Simulation summary

compound  symmetry  case  method  remark  result
4H-silicon carbide  -  boron–vacancy complex (B_C–Vac_Si), Si at the h site, C at the k site, total moment 1 μB for q = +2 and 0 μB for q = +1, metastable geometry for q = +1  r2SCAN + one-dimensional multiphonon theory with HSE06 coupling  it has rearranged away from the named sites; a lower state was found; one charge is never the lowest (negative U); the same atoms are lower as another defect; from an extrapolated curve; other routes probably dominate; such values missed their lab check badly, and real capture can be far faster  direct multiphonon capture cross-section at 300 K (electron capture at charge +2) 4.5e-22 cm²
rutile germanium oxide  No. 136  manganese replacing germanium, total spin moment of 3 μB in the 0 charge state and 4 μB in the -1 charge state  HSE06 + one-dimensional multiphonon theory  a lower electronic state was found; other routes probably dominate; such values missed their lab check badly, and real capture can be far faster  direct multiphonon capture cross-section at 300 K (hole capture at charge -1) 1e-23 cm²; direct multiphonon capture cross-section at 150 K (hole capture at charge -1) 1.2e-23 cm²; direct multiphonon capture cross-section at 450 K (hole capture at charge -1) 1.7e-23 cm²; direct multiphonon capture coefficient at 300 K (hole capture at charge -1) 1.1e-16 cm³/s; activation energy of the capture cross-section near 300 K (hole capture at charge -1) 0.02 eV
monoclinic zirconium oxide  -  carbon interstitial, net spin moment: 1 μB for charge +3, 0 μB for charge +2, metastable defect configuration for charge +3  DD-r2SCAN + one-dimensional multiphonon theory with HSE06 coupling  one charge is never the lowest (negative U); the host also self-traps holes; from an extrapolated curve; the repulsion is overstated; such values missed their lab check badly, and real capture can be far faster  direct multiphonon capture cross-section at 300 K (hole capture at charge +2) 6.2e-19 cm²
AlN (aluminum nitride)  -  hafnium–vacancy complex (Hf_Al–Vac_N), total spin moment of 1 μB in the +1 charge state and 2 μB in the 0 charge state  HISS + one-dimensional multiphonon theory with HSE06 coupling  other routes probably dominate; such values missed their lab check badly, and real capture can be far faster  direct multiphonon capture cross-section at 300 K (electron capture at charge +1) 1.1e-24 cm²